Simulation summary

Crystal  Symmetry  Method  Result
F6 Rb3 Rh1  P-1  PBEsol+DMFT  largest paramagnetic-state d-shell local moment at long times 0.000 Bohr magnetons; maximum equal-time d-shell moment 0.792 Bohr magnetons
Ge2 Rh4 Y1  P42/mnm  PBEsol+DMFT  largest paramagnetic-state d-shell local moment at long times 0.076 Bohr magnetons; maximum equal-time d-shell moment 1.227 Bohr magnetons; quasiparticle mass enhancement 1/Z 1.142